PBEsol predicts that a (11-20) slab of AlCu2Co (R3m) (7.8 Å thick film) has a WF of 4.30 eV. r²SCAN gives a (100) slab of MnCuCs2Cl6 (I4/mmm) (14.4 Å thick film) a WF of 5.82 eV. PBEsol predicts that Be2Si2PAs3 (C2) has a modulus of rigidity (Hill average) of 61.41 GPa, a modulus of elasticity (Hill average) of 148.8 GPa and a Hill-averaged Poisson ratio of 0.212. optB88-vdW gives a sheet of TaPtSe2Te2 (Pm) (1 layer) (remark: doubtful: the average over energy may be far from the value at the Fermi level itself, and can even change the other way) a density of electronic states g(E) within roughly 0.2 eV on either side of the Fermi level of 0.590 states/eV per atom.